First-principles data

According to PET-OMat-S+D3(BJ) (machine-learned potential), Cd2HgS2Te (Imm2) has a frequency of the lowest Γ-point optical mode (negative values denote imaginary frequencies) of 20.69 cm⁻¹.
At the DFT (PBEsol) level, weberite-type TaLa3O7 shows a frequency of the lowest Γ-point optical mode (negative values denote imaginary frequencies) of -31.03 cm⁻¹, a mean electronic dielectric constant ε∞ of 4.918 and a static refractive index n(0) averaged over directions of 2.218.
According to DFT (PBEsol), ZrGeO4 (Cmmm) has a total (electronic + ionic) dielectric constant of 24.4.
At the DFT (PBEsol) level, WZrTaSi6 (Fmm2) shows a calculated energy gap of 0.00 eV.
According to HISS, CuMn3 (Pm-3m) has a calculated energy gap of 0.00 eV.
According to r²SCAN+D3(BJ), Cs2CaMgF6 (Fm-3m) has a frequency of the lowest Γ-point optical mode (negative values denote imaginary frequencies) of 88.75 cm⁻¹, a mean electronic dielectric constant ε∞ of 2.346, a static refractive index n(0) averaged over directions of 1.532 and a birefringence n∥ − n⊥ relative to the optic axis of 0.000.
At the DFT (PBEsol) level, MgNaSb (F-43m) (remark: without LO-TO splitting) shows a top zone-centre optical mode of 202 cm⁻¹.
At the hybrid DFT (HSE06) level, InZn2LiO4 (I-42m) (remark: without LO-TO splitting) shows a top zone-centre optical mode of 601 cm⁻¹.
At the DFT (r2SCAN) level, LiO (lithium peroxide) (P42/mnm) (remark: doubtful: two programs disagree under PBEsol) shows a frequency of the lowest Γ-point optical mode (negative values denote imaginary frequencies) of 123.2 cm⁻¹.
At the PBEsol+U level, VScO3 (R3c) (remark: doubtful: it includes the strain energy of another functional's geometry) shows an energy relative to the composition-weighted average of V2O3 and Sc2O3 in their R-3c forms of -6.135 meV per atom.
At the HSE06+D3 level, monoclinic NO2 (P21/c) shows a frequency of the lowest Γ-point optical mode (negative values denote imaginary frequencies) of 45.79 cm⁻¹.
According to PET-OMat-S (machine-learned potential), Hg2GeSiAs4 (I-4) (under uniaxial strain of +1% in the [001] direction) has a frequency of the lowest Γ-point optical mode (negative values denote imaginary frequencies) of 23.29 cm⁻¹.
According to BEEF-vdW, BaSiP2O8 (C2/m) (remark: without LO-TO splitting) has a top zone-centre optical mode of 1160 cm⁻¹.
At the BEEF-vdW level, Ag3Ru (P-6m2) (in the RuRh3 lattice) shows a density of electronic states g(E) within roughly 0.2 eV on either side of the Fermi level of 0.668 states/eV per atom, an average vF of 4.807 10⁵ m/s and a spin polarization near the Fermi level of 6.20 %.
According to r²SCAN+D3(BJ), ordered Cs0.5Rb1.5S (P-4m2) has a V/N of 39.8 Å^3/atom.
At the MS0 level, TaPd2Al (P4/mmm) (-1% biaxial strain in the (001) plane) shows a V/N of 14.7 Å^3/atom.